Simulation summary

GGA-PBEsol gives CsBa$_{6}$Ru$_{3}$Os$_{2}$O$_{18}$ (P$\bar{3}$m1, no. 164) an atomic volume of 15.3 Å³/atom. r2SCAN+rVV10 predicts that CuNbF8 (P2/c) (remark: the magnetic order is undecided) has a site magnetic moment (max.) of 1.21 μ_B, a saturation magnetization of 0.18 T and a FM stabilisation energy against the most favourable competing order of 0.0 meV per magnetic atom. HSE06+D3 gives WO2 (P63/mmc) a theoretical lowest direct bandgap of 2.38 eV, a theoretical band gap with SOC of 1.64 eV, a ρ of 10.84 g cm⁻³ and an energy above the lowest-energy combination of other phases of 46 meV atom⁻¹. In the lab, WO2 (P21/c) shows a density of 10.8 g/cm³. r²SCAN gives Mg11V10O21 (C2/m) a bulk modulus of 180 GPa. HSE predicts that W$_{4}$Te$_{7}$Se (P6$_{3}$mc, no. 186) has a theoretical lowest direct bandgap of 1.28 eV and a theoretical band gap with SOC of 0.99 eV. G0W0@r2SCAN, before the exciton gives LaTiSbO$_{6}$ (P2/m, no. 10) a theoretical QP gap E$_{g}$ (G₀W₀, no e–h interaction) of 4.45 eV. r2SCAN+rVV10 gives HgIn2S4 (Fd-3m) a shear modulus of 22 GPa and a modulus of elasticity of 61 GPa. r²SCAN gives TaInAl$_{2}$ (I4/mmm, no. 139) a theoretical band gap of 0.00 eV.